a-SiO$_{2}$ (4.1 OH/nm²), reaction O-H* + O-SnMe3* → (O)2SnMe2* + CH4 (later ligand exchange; following O-H* + SnMe4 → O-SnMe3* + CH4; the grafted Sn is bonded to one O of the surface), A$_{cell}$ = 1.45 nm² by r2SCAN+rVV10 (remark: may be largely strain; one patch of a glass that a learned potential made) → highest occupied level of the slab relative to the vacuum level after the reaction and removal of any gaseous product -7.37 eV, energy of the slab's lowest unoccupied state relative to the vacuum level after reaction and removal of any gas-phase product -1.53 eV, Δμ$_{z}$ per cell (z outward, surface after the step minus surface before, any gaseous product removed) 0.11 e Å
β-Si$_{3}$N$_{4}$(0001) (OH: 6.0 nm⁻², NH: 6.0 nm⁻²), etch step (*N)2(*NH)Si(OH) + H2O(g) + H2O(g) → (*N)(*NH)Si(OH)2 + *NH + H2O(g) (H2O breaking the Si-N back bond (to *N), with a second H2O as the proton's relay), A$_{cell}$ = 1.50 nm² by r2SCAN+rVV10 (remark: one edge is a state of the slab's back; the surface is metastable, as it has a lower form) → slab HOMO energy vs. vacuum before the reaction step -6.62 eV, slab LUMO energy vs. vacuum before the reaction step -1.99 eV, highest occupied energy level of the slab relative to vacuum after the reaction step and removal of any gaseous product -6.28 eV, slab LUMO energy vs. vacuum after reaction, with any gas-phase product removed -1.63 eV
Cl-Si(100) surface (2×1, 1 Cl on each dimer atom), etch step (*O)(*Si)(*SiCl)SiCl + HCl(g) → (*O)(*Si)SiCl2 + *SiHCl (HCl breaking the Si-Si dimer bond; O inserted in one of its back bonds), A$_{cell}$ = 1.18 nm² by r2SCAN+rVV10 (remark: its k-points omit Γ, so the gap may be too wide) → slab HOMO energy vs. vacuum before the reaction step -6.27 eV, slab LUMO energy vs. vacuum before the reaction step -4.56 eV, highest occupied energy level of the slab relative to vacuum after the reaction step and removal of any gaseous product -6.25 eV, slab LUMO energy vs. vacuum after reaction, with any gas-phase product removed -4.54 eV
Ge(111), with one H on each top Ge atom, etch step (*Ge)Ge(OH)3 + HF(g) → *GeH + GeF(OH)3(g) (HF breaking the last Ge-Ge back bond), 1.25 nm² cell by r2SCAN+rVV10 (remark: its k-points omit Γ, so the gap may be too wide) → slab HOMO energy vs. vacuum before the reaction step -4.81 eV, slab LUMO energy vs. vacuum before the reaction step -3.32 eV, highest occupied energy level of the slab relative to vacuum after the reaction step and removal of any gaseous product -4.69 eV
4H-SiC(0001), with one H on each top Si atom, etch step (*C)3Si• + HCl(g) → (*C)3SiCl + H(g) (the dangling bond taking Cl from HCl), 0.98 nm² cell by r2SCAN+rVV10 (remark: on the hexagonally stacked one of this polytype's two terraces) → slab HOMO energy vs. vacuum before the reaction step -5.37 eV, slab LUMO energy vs. vacuum before the reaction step -3.63 eV, change in outward dipole moment per cell from the initial surface to the transition state -0.06 e Å
Al$_{2}$O$_{3}$ (amorphous, clean surface), etch step *OH + *OH → *O + H2O(g) (H2O forming from OH and a neighbouring OH; once the site has reacted with 2 HCl), site O initially bonded to H (0.97 Å), Al (1.85 Å), Al (1.88 Å) and Al (2.40 Å), breaking the 0.97 Å bond, 1.11 nm² cell by r2SCAN+rVV10 (remark: one patch of a glass that a learned potential made; the initial surface may have a lower form) → slab HOMO energy vs. vacuum before the reaction step -7.58 eV, slab LUMO energy vs. vacuum before the reaction step -3.09 eV